First-principles data

LaRhNiSi2 [P4/nmm] / MACE-MPA-0 (machine-learned potential) / compression modulus 108 GPa
orthorhombic Cu2CdGeSe2S2 [Fmm2] / MACE-MPA-0 (machine-learned potential) / compression modulus 59 GPa